First-principles data

compound	case	theory	remark	energy of substitution [eV]
dolomite-type BaB2SnO6	Nb_Sn, 1 in 4	hybrid DFT (HSE06)	doubtful: it includes the strain energy of another functional's geometry	-2.59